Formula & Symmetry & Case & Functional & Remark & ¹⁷⁷Hf Fermi contact hyperfine interaction [MHz] & b(¹⁷⁷Hf) in A∥ = a + 2b [MHz] \\
\hline
monoclinic HfO$_{2}$ & P2$_{1}$/c, no. 14 & La$_{\mathrm{Hf}}$, charge +1, spin 1, about C1 symmetry, nucleus: Hf with 7 O at 2.02 to 2.29 Å, 3.92 Å from the atom with the most spin & r2SCAN on HSE06 geometries & a lower, rearranged state exists; the isotropic part lacks core polarization & 1.32 & 1.74 \\